First-principles data

r²SCAN run on amorphous In-Zn oxide (In:Zn = 5:1), In atom (bonded to 6 O; 3.82 Å from the defect) at an O vacancy (charge 0; the missing O was bonded to 1 In and 2 Zn; nearest metals Zn at 1.6 Å, Zn at 1.6 Å, In at 1.8 Å, In at 3.1 Å and In at 3.6 Å) (remark: such values missed their lab check, which had only other elements; a learned potential made the glass) finished: quadrupole coupling C_Q of ¹¹⁵In = -231 MHz, field-gradient asymmetry η = 0.83
a collision-limit estimate on r2SCAN-D4//PBE0-D3(BJ) run on gas-phase reaction Ir(C5Me5)(cod) → Ir(C5Me5) + cod, cod: 1,5-cyclooctadiene (remark: not checked against measurements) finished: log10 of an upper bound on the high-pressure rate constant in s⁻¹ (200 °C) = -31.6, log10 of an upper bound on the high-pressure rate constant in s⁻¹ (300 °C) = -22.4, log10 of an upper bound on the high-pressure rate constant in s⁻¹ (400 °C) = -15.9
transition-state theory on HSE06//r2SCAN+rVV10 with r2SCAN+rVV10's prefactor run on isolated Pd adatom on H-terminated Si(100)-(2×1) (one H per dimer atom) (remark: the same calculation in r2SCAN+rVV10 missed its lab check on barriers; the adatom is metastable, as it's lower once it enters or rearranges the surface) finished: rate per path of hopping in the second easiest direction (25 °C) = 3900 s⁻¹, rate per path of hopping in the second easiest direction (100 °C) = 230000 s⁻¹, rate per path of hopping in the second easiest direction (250 °C) = 2.5e+07 s⁻¹, rate per path of hopping in the second easiest direction (400 °C) = 3.3e+08 s⁻¹
ωB97M-V/SMD//B3LYP-D4 run on Si–N bond cleavage by F⁻ in the silicon nitride cluster model Si(NH2)3-NH2 in aqueous solution, 4 additional explicit water molecules, 1 M etchant, associative mechanism (remark: this method missed its lab check) finished: Gibbs energy of the reactant complex relative to the separated reactants (25 °C) = 22.4 kJ/mol, Gibbs energy of the first transition state relative to the separated reactants (Si-F forms, 25 °C) = 52.9 kJ/mol, Gibbs energy of the first intermediate relative to the separated reactants (adduct, 25 °C) = 44.8 kJ/mol, Gibbs energy of the second transition state relative to the separated reactants (H transfer, 25 °C) = 48.7 kJ/mol, Gibbs energy of the second intermediate relative to the separated reactants (adduct, 25 °C) = 28.8 kJ/mol, Gibbs energy of the third intermediate relative to the separated reactants (adduct, 25 °C) = 29.4 kJ/mol
PBEsol on rescaled r2SCAN geometries run on Mo [Im-3m], B-C pair (interstitial B and interstitial C), 108-site supercell, 1.58 Å apart, sharing no host neighbours, B beside 4 Mo, C beside 4 Mo (remark: not checked against measurements; the interaction reaches far, so further shells and periodic images may matter) finished: binding energy (positive if they attract) = -0.990 eV
HISS run on Sb on Si's site near the interface of nitrided SiO2 on the polar faces of 4H-SiC, 3.1 Å into the 4H-SiC from interface 1, the Si face, (0001), of 4H-SiC against nitrided SiO2 (remark: one site in one model; the same calculation in HSE06 missed its lab check) finished: transition level above valence band of 4H-SiC (+1/0) = 3.45 eV, transition level above valence band of 4H-SiC (0/-1) = 3.54 eV
r²SCAN run on Ge solute at the Σ9(221)[1-10] STGB in fcc Rh, solute coverage of one atom per 0.87 nm² (remark: this method missed its lab check) finished: segregation energy from a substitutional site in bulk Rh (negative if bound) (most stable site) = -0.43 eV
HSE06 run on hexagonal GaN, (Fe_Ga–Li_Ga) defect complex, ground-state configuration in each charge state (remark: the spin is unsure; not checked against measurements) finished: change in formation energy at a hydrostatic volume change of -1.5% (charge 0) = 43 meV, change in formation energy at a hydrostatic volume change of +1.5% (charge 0) = -56 meV, change in formation energy at -2% biaxial strain in the (001) plane (charge 0) = 61 meV, change in formation energy at +2% biaxial strain in the (001) plane (charge 0) = -205 meV, change in formation energy at -1% strain under uniaxial stress along [100] in the most favourable orientation (charge 0) = 11 meV, change in formation energy at +1% strain under uniaxial stress along [100] in the most favourable orientation (charge 0) = -39 meV
r²SCAN run on Ni substituting for Al at the Σ5 (310)[001] symmetric tilt grain boundary in θ-CuAl2, 1.1 solute atoms per nm² (remark: not checked against measurements; may include another fault beside the boundary) finished: segregation energy from the same sort of site in bulk CuAl2 (negative if bound) (most stable site) = -0.95 eV
r2SCAN+rVV10 run on polar orthorhombic (Pca21) Hf0.5Zr0.5O2 with Al on 6.25% of the cation sites and Cl on 3.12% of the anion sites, stress-free boundary conditions, one quasirandom Hf15Zr15Al2O62Cl2 simulation cell, whole-cell polarization switching that swaps polar and spacer layers (remark: this method missed its lab check; real films switch at far lower fields) finished: intrinsic coercive field from the path's steepest slope (forward) = 9.7 MV/cm, intrinsic coercive field from the path's steepest slope (backward) = 2.0 MV/cm
PBEsol on r2SCAN geometries run on orthorhombic Ni2Si [Pnma], Al_Si, element-rich limits at μi = μi(pure element) or where a vacancy formation energy reaches zero, other compounds neglected (remark: not checked against measurements) finished: solution energy (Ni-rich, Al from bulk Al) = -1.72 eV, solution energy (Si-rich, Al from bulk Al) = 0.16 eV
r2SCAN+rVV10 on rev-vdW-DF2 geometries run on clean Ru(0001), ordered monolayer of the carboxylic acid C8H8O2 (R-COOH → RCOO* + ½ H2, R = benzyl) (remark: this kind of calculation missed its lab check) finished: packing density with the lowest energy per molecule (out of 3.17, 3.97 and 4.54) = 3.97 molecules/nm²
rev-vdW-DF2 run on Co_5 cluster on β-Si3N4(10-10) with 4.5 NH2 and 4.5 NH groups per nm², most stable configuration found, no reaction with the surface (remark: the same calculation in r2SCAN+rVV10 missed its lab check; rests on an intact structure that is metastable against reacting with the surface) finished: energy per atom relative to the bulk metal = 2.08 eV, binding energy per atom against free atoms (positive if bound) = 3.09 eV, energy to split into adsorbed clusters of 3 and 2 atoms = 2.98 eV
r2SCAN+rVV10 run on HI/monoclinic HfO2(-111) adsorption system, bare surface, molecular adsorbate, areal density 0.76 nm⁻² (remark: at best metastable, as a reacted form is lower in r2SCAN+rVV10) finished: net Bader charge on the adsorbate = 0.04 e, vacuum level shift on adsorption = -0.27 eV
rev-vdW-DF2 run on the transition state for diffusion of F into the Si-terminated hexagonal MoSi2(10-11) surface, the most weakly bound atom of an adsorbed layer of 5.6 F atoms/nm² (4 per cell), with the others left on the surface, between its most stable site on the surface and that up to 2.15 Å deep (remark: the saddle leads to a state with another adatom moved) finished: height of F above the clean surface's top atoms = -2.11 Å, distance from F to the nearest Si = 1.74 Å, distance from F to the nearest Mo = 2.05 Å, distance from F to the nearest other F of the layer = 4.01 Å, Bader charge of F = -0.96 e
r2SCAN ΔSCF on HSE06 geometries run on SiO2 on Si(110), Si atom (bonded to 1 O at 1.65 Å and 3 Si at 2.33 to 2.38 Å; bonded to the added O; 0.8 Å into the Si from the interface) at interstitial O (charge 0; 0.7 Å into the Si from the interface) in a stack (remark: atoms' shifts narrowly missed their lab check; one small model of the interface; the frozen core made Si's shifts 12% too large in test molecules) finished: core-level Si 2p binding-energy shift (relative to the mean line inside the Si without the defect) = 0.57 eV